Calculated properties

HISS gives a Si dangling bond (backed by three Si) near the interface of HfO2 on Si(001) (0.6 Å into the Si from interface 1, the upper (001) face of Si against HfO2, total charge 0, reaction: Si-H + H2O → Si-OH + H2) (remark: one path at one site in one model; an end point may not be fully relaxed; not checked against measurements) a forward barrier height of 2.08 eV, a reverse reaction barrier of 1.84 eV and an energy change of the reaction (products minus reactants) of 0.25 eV.
r²SCAN gives an interfacial N dangling bond backed by two Si and one Ga, with H added, in Si<sub>3</sub>N<sub>4</sub> on the polar faces of GaN (1.1 Å deep in a-Si<sub>3</sub>N<sub>4</sub> on Ga-face GaN (0001), interface 1) (remark: one site in one model; a lower structure may be missing; a form with H as a separate proton is probably lower; not checked against measurements) a H binding energy (positive if bound) relative to interstitial H 1.8 Å into amorphous Si<sub>3</sub>N<sub>4</sub>, Fermi level at the VBM of GaN of -1.63 eV.
LAK on r2SCAN+rVV10 geometries predicts that 2H-WS2 (P63/mmc) with Sb on 6.25% of the S sites (2.3×10²¹ cm⁻³) (bulk layered crystal, periodic array of neutral dopants, at the undoped r2SCAN+rVV10 lattice, no spin-orbit coupling) (remark: not checked against measurements) has a calculated intrinsic band gap of the host material of 1.193 eV.
RPBE on r2SCAN geometries gives Na interstitial migration in titanium tantalum nitride (TiTaN<sub>2</sub>) (I4<sub>1</sub>/amd) (chemically ordered alloy) (remark: not checked against measurements) a migration barrier E<sub>m</sub> (∥ [100]) of 1.05 eV, an activation energy for migration in three dimensions of 1.16 eV, a solution energy at the highest saddle point, relative to bulk Na of 9.39 eV, an energy of the true interstitial relative to the lowest-energy configuration, in which it occupies a host site of 0.45 eV and an interstitial migration energy E<sub>m</sub> along a path that never takes a substitutional site of 0.68 eV.
HSE06 predicts that C substituting for S next to C substituting for S in tungstenite (WS<sub>2</sub>) (P6<sub>3</sub>/mmc) (D<sub>3h</sub>-symmetric center with q = 0, 2H host with measured lattice constants) has a C-C bond distance at the defect site of 1.760 Å.
r2SCAN ΔSCF predicts that a Ga atom (neighbours O at 1.81, 1.85 and 1.87 Å; H at 1.63 Å; nearest metal Ga at 3.00 Å; 1.63 Å from the defect) at an O vacancy holding two H (charge +2; as one H on metal and a hydroxyl; the missing O was bonded to 3 Ga and 1 Zn; nearest metals Ga at 1.8 Å, Ga at 2.0 Å, Ga at 2.4 Å, Zn at 2.7 Å and Ga at 3.5 Å) in amorphous phase of In-Ga-Zn-O with 1:4:1 cation stoichiometry (remark: not checked against measurements; a learned potential made the glass; without the cell's charged background, about 0.2 eV higher per unit of positive charge) has a Ga 2p core-level binding energy shift relative to the Ga average in the defect-free film of 0.00 eV.
DD-PBE0 on HSE06 geometries predicts that Co on Hf's site in HfZrO4 (Pc) (polar orthorhombic phase, Hf and Zr in alternate (001) planes, charge 0, spin 5/2, about C1 symmetry, nucleus: O with 1 Hf at 2.02 Å, 1 Co at 2.09 Å and 1 Zr at 2.12 Å, 2.09 Å from the atom with the most spin) (remark: a lower, rearranged state exists) has a Fermi contact hyperfine coupling a<sub>iso</sub> of ¹⁷O of -12.0 MHz, an anisotropic part b of the ¹⁷O hyperfine interaction (A∥ = a<sub>iso</sub> + 2b) of -3.65 MHz, a C<sub>Q</sub>(¹⁷O) of -2.35 MHz and a Voronoi spin population of the atom of 0.140 electrons.
r2SCAN+rVV10 predicts that the reaction Si-O + H2S → Si-SH + H-O of one molecule with one Si-O bond in organosilicate glass (SiCOH) with 25% of the bridging O atoms replaced by CH<sub>2</sub> (Si<sub>32</sub>C<sub>16</sub>O<sub>48</sub>H<sub>32</sub> supercell) (one bond chosen as representative, 1.62 Å long, coordination 3 O + 1 C at the attacked Si and 2 Si at the leaving O, angle at that O 133°) (remark: barely checked against measurements; the glass is a bond-switching model; probably about 0.2 eV too low, to judge by coupled cluster on molecules; the attacked bond doesn't fully break) has an energy of the activated complex relative to the free gas and the bare glass of 2.26 eV and an E<sub>a</sub> (from the molecule's lowest state next to the bond) of 2.85 eV.
RPBE//r2SCAN+rVV10 gives the reaction H2S(g) → SH* + H* (dissociative adsorption; SH goes to the Si adatom and H to the Si rest atom) at an adatom and the nearest rest atom (bare Si and bare Si) on bare Si(111)-(2×2) surface with adatoms (1.54 nm² surface cell) (remark: r2SCAN+rVV10 missed its lab check on barriers) a ΔE‡ (from the adsorbed state) of 0.05 eV, an apparent barrier referenced to separated reactants of -0.02 eV and an activation energy of the reverse reaction of 1.84 eV.
LAK on r2SCAN geometries gives an O atom (bonded to 1 In and 2 Ga; 3.05 Å from the defect) at interstitial H (charge -1; as H on metal; nearest metals Ga at 1.5 Å, Ga at 3.0 Å, Ga at 3.0 Å, Ga at 3.2 Å and Ga at 3.3 Å) in amorphous indium-gallium oxide (1:5 In:Ga) (remark: such values missed their lab check; a learned potential made the glass; usually not the lowest form at this charge) a NQCC C_Q for ¹⁷O of 5.46 MHz.
rev-vdW-DF2 predicts that the band of the antisymmetric C-H stretch of CH3 bonded to three Ru (one mode per cell) at the reacting site after the step AlMe3 → AlMe2* + Me* on p(2×2)-O on Ru(0001) at a quarter monolayer in hcp hollows (cell area 1.0 nm²) (remark: not checked against measurements; the product may have lower forms) has an IR intensity per cell from the dynamic dipole normal to the surface of 0.1 km/mol.
r²SCAN gives MgZnO2 (Pmc21) with Ta on 6.25% of the Mg sites (1.3×10²¹ cm⁻³) (ordered alloy, periodic array of neutral dopants, at the undoped r2SCAN lattice, third-lowest competing form, site symmetry m) (remark: not checked against measurements) a relative energy versus the ground-state form with site point symmetry 1 of 0.57 eV, an average distance from Ta to its nearest neighbors of 2.032 Å, a min. NN distance of Ta of 2.003 Å, a longest Ta nearest-neighbor bond length of 2.116 Å, a Ta off-centering distance of 0.34 Å and a total magnetic moment per dopant of 1.8 Bohr magnetons.
r2SCAN on HSE06 geometries predicts that F substituting for O next to Zr substituting for Hf in monoclinic HfO<sub>2</sub> (charge 0, spin 1/2, on the O site with 3 Hf at a mean 2.08 Å, about C1 symmetry, nucleus: O with 3 Hf at 2.12 to 2.25 Å and 1 Zr at 2.24 Å, 2.24 Å from the atom with the most spin) has a C<sub>Q</sub>(¹⁷O) of -0.54 MHz and a Voronoi spin population of the atom of 0.068 electrons.
harmonic transition-state theory on RPBE//rev-vdW-DF2 gives the reaction Ti(N(CH3)2)3(Cp)* → Ti(N(CH3)2)3* + (Cp)* on Si-terminated C54-TiSi2(111) precovered with 8.8 Si per nm² (surface cell area 1.82 nm²) (remark: the search may have missed a lower arrangement of the layer; may be too fast, as any rise to the separated fragments isn't counted) a log10 of the reactive sticking coefficient at 300 °C of -19.4.
PBEsol on r2SCAN geometries gives Ga substituting for Ta in tantalum silicide (TaSi<sub>2</sub>) (P6<sub>2</sub>22) (remark: not checked against measurements) a dissolution energy of Ga with elemental bulk Ga and Ta as reference states of 4.08 eV.
rev-vdW-DF2 gives an ordered monolayer of the amine C10H6F17N (R-NH2 → RNH2*, R = 1H,1H,2H,2H-perfluorodecyl) on unpassivated (10-10) face of wurtzite ZnO (Γ = 2.39 molecules nm⁻², 2/cell) a N<sub>gauche</sub> in the tails of 0 per cell, an average number of bonds to the surface of 1 per molecule and a mean bonding distance between nitrogen in the molecule and zinc in the surface of 2.06 Å.
LAK on r2SCAN geometries gives an O vacancy with one H 2.0 Å away (charge 0; as H on metal; the missing O was bonded to 1 In, 1 Ga and 1 Zn; the metals nearest to the vacant site are Ga at 1.7 Å, In at 2.3 Å, Zn at 2.6 Å, Zn at 2.9 Å and Ga at 3.4 Å) in amorphous phase of In-Ga-Zn-O with 2:1:1 cation stoichiometry (remark: not checked against measurements; a learned potential made the glass; this form is never the stable one in HSE06) a second-moment width √M<sub>2</sub> of the full In, Ga and H ESR hyperfine envelope of 107.0 mT, a square root of the second central moment of the full EPR spectrum due to In, Ga and H hyperfine interactions without the nucleus contributing most of 10.3 mT and a spin participation ratio (as a fraction of a cell of about 170 atoms) of 0.030.
rev-vdW-DF2//r2SCAN+rVV10 gives the reaction Al* + 3 F* + 2 CH3COOH(g) → Al vacancy + AlF(CH3COO)2(g) + 2 HF(g) at a top Al atom (originally bonded to 6 F) on α-AlF3(01-12) at its sixfold site (1.92 nm² cell) (remark: r2SCAN+rVV10 missed its lab check on which materials etch) an energy of the overall reaction per atom removed of 4.52 eV.
ωB97M-V//r2SCAN+rVV10 gives ZnEt2 adsorbed on Ge(111), with one Cl on each top Ge atom (coverage 0.80 per nm², reacted: split into ZnC2H5Cl (with Cl from the surface, unbound) and C2H5 (on Ge), 1 Zn-C bond opened) (remark: not checked against measurements; other products may be lower) a ΔE<sub>ads</sub>, reactive, from the gas phase (exothermic < 0) of -1.61 eV.
LAK on r2SCAN geometries gives a Zn atom (neighbours O at 1.91, 1.97, 1.98 and 2.02 Å; nearest metal Zn at 2.98 Å; 3.57 Å from the defect) at an O vacancy holding one H (charge 0; as H on metal; the missing O was bonded to 2 Ga and 2 Zn; nearest metals Zn at 1.7 Å, Zn at 2.0 Å, Ga at 2.2 Å, Ga at 2.4 Å and Zn at 3.4 Å) in glassy InGaZnO<sub>4</sub> (remark: a learned potential made the glass; this form is never the stable one in HSE06) a site-projected s spin magnetisation (PAW sphere) of 0.003 electrons, an α minus β p-electron population in the atom's PAW sphere of 0.004 electrons and an atomic d spin population ρ<sub>d</sub> within the PAW radius of 0.003 electrons.
r2SCAN-D4/SMD//B3LYP-D4 predicts that oxidation by aqueous HO<sub>2</sub>⁻ of the Si–H bond in silicon modeled as a Si(SiH<sub>3</sub>)<sub>3</sub>–H cluster (etchant conc. 1 M, 4 added explicit waters, alternate to the lowest path located, single-step oxidation mechanism) (remark: this method missed its lab check) has a Gibbs energy of activation at 25 °C taken as the largest increase from the reactants or any preceding minimum of 52.7 kJ mol⁻¹.
r2SCAN+rVV10//rev-vdW-DF2 gives adsorbed Cl atom on the Ru/Si-terminated RuSi(110) surface (CsCl-type lattice) pre-dosed with 13.4 O per nm² (surface cell area 0.97 nm²) (remark: the same calculation in rev-vdW-DF2 missed its lab check on clean surfaces; the surface itself rearranges; the layer rearranges into a higher form than its reference, and a lower one may exist; an adsorbed state may be short-lived; the layer has a lower arrangement that the search missed; may include a further rebuilding of the surface) an E<sub>ads</sub> (negative if bound) of -3.34 eV and an adsorption energy penalty vs. the clean surface (positive = weaker binding) of -0.28 eV.
rev-vdW-DF2 predicts that the reaction Ta((CH3)3CN)(N(CH3)2)(NH3)* → Ta((CH3)3CN)(N(CH3)2)(NH2)* + H* on N-terminated ε-TaN(10-11) has a transition-state N–H bond length for the bond being broken of 1.44 Å, an imaginary frequency of the transition state (magnitude, rigid slab) of 1108 1/cm, a q<sub>Bader</sub>(ads) at the TS of 0.05 e and a zero-point energy contribution to the forward activation barrier of -0.17 eV.
r2SCAN+rVV10 gives the band of the antisymmetric Rh-C stretch of C bonded to O and three Rh (mixed with the skeletal bend at C bonded to O and three Rh; one mode per cell) at the reacting site after the step Ni(CO)4 → Ni(CO)3* + CO* on bare Rh(111) (1.0 nm² cell) (remark: such values missed their lab check in r2SCAN+rVV10; the product may have lower forms) a wave number (harmonic) of 304 1/cm.